Simulation summary

crystal, system, theory, remark, "transition-state destabilization relative to the clean surface, both energies referenced to the gas (positive = less stable) [eV]"
elementary step *CH3CH2OH → *CH3CHOH + *H on Ru(0001) in the presence of 1.9 adsorbed MeCp per nm², 1.59 nm² cell, optB88-vdW//rev-vdW-DF2, the same calculation in rev-vdW-DF2 missed its lab check on clean surfaces' barriers; the clean surface's cell may differ in width, 0.30
(CH3)3CNH2(a) → CH3C(CH2)(CH3)NH2(a) + H(a) on the Mo(110) surface with a preadsorbed bromine density of 5.3 atoms/nm², 1.12 nm² cell, RPBE//rev-vdW-DF2, "the layer rearranges into a higher form than its reference, and a lower one may exist", 1.06